First-principles data

gas-phase dissociative ionization e⁻ + MnCp(CO)(OH2) → MnCp(OH2)⁺ + CO + 2 e⁻ by B2GP-PLYP-D3(BJ)//ωB97X-D3(BJ) (remark: not checked against measurements; a ground state's spin is unsure; spin-contaminated) -> thermochemical threshold energy at 0 K 5.68 eV
Al occupying an interfacial Si site in the coincidence-matched Si-terminated CoSi2(111)/N-terminated WC-type TaN(0001) heterostructure, one solute atom per 0.86 nm², matched at 7:12 surface cells, rotated by 10.9°, TaN strained by -2.2% and -2.2% by RPBE (remark: the same calculation in r2SCAN missed its lab check; an idealized interface, with no sites tried inside the TaN; a lower structure may exist; the clean interface may be only metastable; the conductor would break within itself first; the fracture surfaces are metastable) -> Rice-Wang change in the work of separation per solute atom (negative if embrittling) (solute on the CoSi2 fracture surface) 0.77 eV
amorphous In-Zn-O with In:Zn = 5:1, O atom (bonded to 4 In at 2.15 to 2.63 Å), defect-free, quenched sample 5 by r²SCAN (remark: such values missed their lab check; a learned potential made the glass) -> quadrupole coupling C_Q of ¹⁷O 3.52 MHz, field-gradient asymmetry η 0.79
cubic Si (Fd-3m), tantalum on the silicon site at the undissociated 60° dislocation, Burgers vector 1/2⟨110⟩, line along ⟨110⟩, glide plane (111), core structure: glide set, with a 5/7 ring and its core atoms paired along the line, one defect per 15.4 Å of line by r²SCAN -> distance from Ta to its nearest atom (at the core, charge +1) 2.49 Å, Löwdin charge of Ta (at the core, charge +1) 0.37 e, distance of its best site from the core's centre (charge +1) 1.6 Å, excess Voronoi volume of its best site in the clean core (charge +1) 2.6 %
pristine (111) facet of Pt, ordered monolayer of the carboxylic acid C3H6O2 (R-COOH → RCOO* + ½ H2, R = ethyl), 3.75 molecules per nm², 1 per cell by optB88-vdW on rev-vdW-DF2 geometries (remark: this kind of calculation missed its lab check; such changes were mostly too negative; noisy by about 0.05 eV) -> change in work function on coating -1.87 eV
β-Ga2O3, Be–vacancy defect pair (Be_Ga–V_Ga), charge -1, spin 1/2, on the Ga site with 4 O at a mean 1.84 Å and the Ga site with 6 O at a mean 2.00 Å, about C1 symmetry, nucleus: O with 1 O at 1.30 Å and 1 Ga at 2.20 Å, with the most spin by HSE (remark: this charge is never the stable one; the ground state is unsure) -> principal ¹⁷O hyperfine value (smallest in size) 41.4 MHz, principal ¹⁷O hyperfine value (middle in size) 45.6 MHz, principal ¹⁷O hyperfine value (largest in size) -226 MHz, core-polarization part of the isotropic ¹⁷O hyperfine coupling 74.3 MHz
amorphous indium gallium zinc oxide with an atomic ratio of In:Ga:Zn = 3:2:1, O atom (bonded to 3 In and 1 Ga; 3.52 Å from the defect) at an O vacancy (charge 0; the missing O was bonded to 3 In; nearest metals In at 1.9 Å, In at 1.9 Å, In at 2.5 Å, In at 3.0 Å and Ga at 3.4 Å) by r²SCAN (remark: such values missed their lab check; a learned potential made the glass) -> quadrupole coupling C_Q of ¹⁷O -2.27 MHz, field-gradient asymmetry η 0.68
gaseous Ge(OMe), name: methoxogermanium by binary-encounter-Bethe (BEB) theory on Hartree-Fock orbitals with an ωB97M-V threshold (remark: this method missed its lab check) -> peak total electron-impact ionization cross section 8.08 Å²
wurtzite ZnO, Ag dopant on a Zn site, in its lowest form at each charge by DD-r2SCAN (remark: not checked against measurements) -> relaxation volume (charge -1, Fermi level at the valence band top) 7.1 Å³, relaxation volume (charge -1, Fermi level at the conduction band bottom) 4.6 Å³, slope of the formation energy with tensile biaxial strain in the (001) plane (charge -1, Fermi level at the valence band top) -58 meV/%, slope of the formation energy with tensile strain under uniaxial stress along [100] (charge -1, Fermi level at the valence band top) -16 meV/%
rutile TiO2 (P42/mnm), vacancy of Ti, net spin 2 μB at charge 0 and 1 μB at charge -1 by HSE (remark: one charge is never the lowest (negative U); depends on the cell's size; the host also self-traps holes; such energies were too low in their lab check) -> vertical photoionization energy (hole release from charge 0) 3.11 eV
solid Ho(C5H4SiMe3)3 (C5H4SiMe3 has SMILES C[Si](C)(C)c1cc[cH-]c1), molecular crystal, space group Pbca, 8 formula units per primitive cell by rev-vdW-DF2 -> mean Ho-C bond length 2.676 Å, shortest intermolecular C-H contact 2.69 Å, shortest intermolecular H-H contact 2.18 Å, shortest intermolecular C-C contact 3.47 Å
gas-phase insertion Ti(N(CH3)2)2Cl2 + SiCl2 → Ti(N(CH3)2)2(SiCl3)Cl by transition-state theory with Eckart tunneling on ωB97M-V//ωB97X-D3(BJ) (remark: this method missed its lab check on rates; overstated, as the saddle lies below the reactants; may be far slower at low pressure) -> log10 of the rate constant in cm³ molecule⁻¹ s⁻¹ (100 °C, high-pressure limit) -11.5, log10 of the rate constant in cm³ molecule⁻¹ s⁻¹ (200 °C, high-pressure limit) -12.4, log10 of the rate constant in cm³ molecule⁻¹ s⁻¹ (300 °C, high-pressure limit) -13.0, log10 of the rate constant in cm³ molecule⁻¹ s⁻¹ (400 °C, high-pressure limit) -13.4
CO-precovered Mo(321) (6.6 CO per nm²) with adsorbed Mo(C6H6)2, 1.67 nm² cell by rev-vdW-DF2 (remark: a bond is so stretched that an adsorbate may be little more than its pieces) -> net Bader charge on the adsorbate -1.14 e, work function change on adsorption -0.75 eV, highest harmonic wavenumber of the adsorbate 3146 cm-1
the reactant complex of the gas-phase ligand exchange ZrCl4 + In(CH3)3 → Zr(CH3)Cl3 + In(CH3)2Cl, singlet by ωB97M-V//ωB97X-D3(BJ) (remark: not checked against measurements) -> enthalpy at 298 K relative to the separated reactants -33.4 kJ/mol
gas-phase insertion reaction of GeH2 with SiHCl3 giving GeH3SiCl3 by ωB97X-D3(BJ) -> reaction entropy at 298 K and 1 bar -151.2 J/(mol K), zero-point contribution to the reaction enthalpy 11.0 kJ/mol
wurtzite GaN (P63mc), Mn on Ga's site next to interstitial Li, charge 0, spin 5/2, about Cs symmetry, nucleus: Mn with 4 N at 1.99 to 2.15 Å and 1 Li at 2.31 Å, part of the defect and with the most spin by HSE (remark: transition-metal guests' couplings missed their lab check; the orbital term is left out, and may be large) -> isotropic ⁵⁵Mn hyperfine coupling a -90.0 MHz, axial ⁵⁵Mn hyperfine coupling b (A∥ = a + 2b) -0.61 MHz
hydroxylated (111) surface of bixbyite Y2O3 with 3.1 bridging OH groups per nm², following adsorption of 1.0 HCl per nm², 1.94 nm² cell by r2SCAN+rVV10 (remark: a rebuilt layer, which a real surface needn't reach) -> highest occupied level of the slab's upper half (relative to vacuum) -5.48 eV, lowest unoccupied level of the slab's upper half (relative to vacuum) -1.21 eV
SiCl3F* → SiCl2F* + Cl* on the Si/Ti-terminated C54-TiSi2(131) surface (lattice parameters a < b < c) by RPBE//rev-vdW-DF2 (remark: not checked against measurements) -> reaction energy (each species adsorbed separately) -2.19 eV
wurtzite AlN (P63mc), Hf on Al's site next to interstitial H, charge -1, spin 1/2, about C1 symmetry, nucleus: H with 2 Al at 1.80 to 1.81 Å and 1 Hf at 1.86 Å, part of the defect, 1.86 Å from the atom with the most spin by r2SCAN on HSE06 geometries -> isotropic ¹H hyperfine coupling a -2.49 MHz, axial ¹H hyperfine coupling b (A∥ = a + 2b) 2.66 MHz, net spin on the atom (in its Voronoi cell) 0.003 electrons
monoclinic InGaZnO4 (P2/m), N–vacancy defect pair (N_O–V_In), Ga and Zn ordered in rows, charge +1, spin 1/2, on the In site with 6 O at a mean 2.19 Å and the O site with 1 Ga and 3 In at a mean 2.15 Å, about C1 symmetry, nucleus: Zn with 4 O at 1.93 to 2.16 Å, 3.84 Å from the atom with the most spin by HSE (remark: the isotropic part lacks core polarization) -> isotropic ⁶⁷Zn hyperfine coupling a 1.74 MHz, axial ⁶⁷Zn hyperfine coupling b (A∥ = a + 2b) 0.25 MHz
Mo_5 cluster on the hydroxylated (-111) surface of monoclinic HfO2 with 2.3 nm⁻² terminal OH and 2.3 nm⁻² bridging OH, lowest form found, unreacted with the surface by r2SCAN+rVV10 (remark: this method missed its lab check; the intact adatom is only metastable; rests on an intact structure that is metastable against reacting with the surface) -> binding energy per atom against isolated adatoms (positive if bound) 2.07 eV, energy to detach one atom as an isolated adatom 2.74 eV
α-cristobalite SiO2(101) surface with 4.9 single silanol groups per nm², band of the Si-O stretch of OH bonded to Si (mixed with the bend of OH bonded to Si; motion of the slab's own bonds; 5 modes per cell) at the reacting site before the step O-SiMe3* + SiCl4 → O-SiCl3* + SiMe3Cl (earlier: SiMe3(NMe2) binds at O-H and loses NMe2 as HNMe2), 1.6 nm² cell by GGA-PBEsol (remark: not checked against measurements) -> infrared intensity (per cell, field normal to the surface) 340 km/mol
interstitial H near the interface of HfSiO4 on Si(001), 0.1 Å into the Si from interface 1, the upper (001) face of Si against HfSiO4, bonded to 1 O at charge +1, bonded to 1 Si at charge -1 by HSE (remark: one site in one model; its depth differs with its charge) -> net spin moment (charge state -1) 0.00 μB, length of the H atom's shortest bond, to Si (charge state -1) 1.631 Å, intrinsic atomic orbital (IAO) charge of the H atom (charge state -1) -0.23 e
the aqueous cleavage of the Sc-N bond of Sc(OH)F(H2O)-NHSc(OH)2(H2O) (a cluster model of ScN) by HF2⁻, 3 further explicit waters, etchant at 1 mol/L, a path on which the metal first binds the new group by ωB97M-V/SMD//B3LYP-D4 (remark: this method missed its lab check; the change with temperature is unreliable; the metal has fewer neighbors than in many solids, so may react far more easily than its film; the metal may hold too few waters; ωB97M-V's barriers on metals are below measured ones; forms with a further bridge, which can be much lower, were left out) -> Gibbs energy barrier at 80 °C (largest rise from the reactants or any minimum reached first) 49.6 kJ/mol, log10 of the Eyring rate per bond in s⁻¹ (80 °C, 1 mol/L of etchant) 5.5
reaction Co(iPr-amd)2* → Co(CH3CH(CH2)NC(CH3)NCH(CH3)CH3)(iPr-amd)* + H* on Co/Si-terminated CoSi(100) precovered with 0.6 iPr-amd per nm², 1.56 nm² cell, iPr-amd: N,N'-diisopropylacetamidinate by harmonic transition-state theory on optB88-vdW//rev-vdW-DF2 (remark: the same calculation in rev-vdW-DF2 missed its lab check on clean surfaces' barriers; an adsorbed state may be short-lived; the barrier may be far too high, as the path may not begin at the reactant's lowest pose; may be too fast, as any rise to the separated fragments isn't counted) -> log10 of the forward rate constant in s⁻¹ (200 °C) -3.6, log10 of the forward rate constant in s⁻¹ (300 °C) -0.9, log10 of the forward rate constant in s⁻¹ (400 °C) 1.0
the reaction AlH(CH3)2* → AlH(CH3)* + CH3* on Al/Rh-terminated RhAl(110) precovered with 5.9 Cl per nm², 1.01 nm² cell by harmonic transition-state theory on optB88-vdW//rev-vdW-DF2 (remark: the same calculation in rev-vdW-DF2 missed its lab check on clean surfaces' barriers; the layer rearranges into a higher form than its reference, and a lower one may exist; no saddle, and the path may rise further) -> log10 of the backward rate constant in s⁻¹ (300 °C, per site at unit coverages) 8.2, log10 of the reaction probability per collision from the gas (300 °C, if the layer doesn't block it) 0.0
Si/Ce-codoped Hf0.5Zr0.5O2 in the antipolar Pbca phase, 6.25 cation% Si and 6.25 cation% Ce, stress-free, one quasi-random Hf14Zr14Si2Ce2O64 cell by GGA-PBEsol (remark: not checked against measurements) -> shortest edge of the pseudocubic cell 5.026 Å, middle edge of the pseudocubic cell 5.084 Å, longest edge of the pseudocubic cell 5.231 Å
the first transition state in the aqueous cleavage of the Si-O bond of Si(OSiH3)(OH)2-OSiH3 (a cluster model of SiO2) by F⁻, 1 further explicit water, etchant at 1 mol/L, associative path; at this point: Si-F forms by B3LYP-D4/C-PCM -> Si-O distance (bond to the leaving group) 1.648 Å, magnitude of the imaginary frequency 148 cm-1, Si-F distance (forming bond) 2.224 Å, angle between the forming bond and the bond to the leaving group 81 degrees
initially clean ZrN(100) with 4.8 nm⁻² of N replaced, each by 3 Cl, removal of one surface atom as ZrCl4(g), 0.84 nm² cell by rev-vdW-DF2//r2SCAN+rVV10 (remark: not checked against measurements; a rebuilt layer, which a real surface needn't reach; an upper bound) -> removal energy (at the easiest site found, with any ligands taken from the surface) 2.08 eV
pristine (111) facet of Ag, ordered monolayer of the thiol C6HF5S (R-SH → RS* + ½ H2, R = pentafluorophenyl) by r2SCAN+rVV10 on rev-vdW-DF2 geometries (remark: this kind of calculation missed its lab check; without the metal adatoms that real thiolates bind) -> packing density with the lowest energy per molecule (out of 2.78, 3.47 and 3.97) 3.47 molecules/nm²
adsorbate-free rutile-type SnO2(110), ordered monolayer of the carboxylic acid C12H24O2 (R-COOH → RCOO* + H*, R = undecyl, H* on a surface anion), 3.11 molecules per nm², 2 per cell by rev-vdW-DF2 (remark: this kind of calculation missed its lab check; sensitive to the slab's thickness; such tilts were far too large) -> mean tilt of the tails from the surface normal 56.5 degrees
cubic Ga3AlP4 (P-43m), Si interstitial, an ordered alloy by r²SCAN (remark: the guest may have taken a host atom's site) -> Bader charge of the Si atom (defect charge +4) 2.01 e, Bader charge of the Si atom (defect charge 0) -0.28 e, Bader charge of the Si atom (defect charge -2) -0.71 e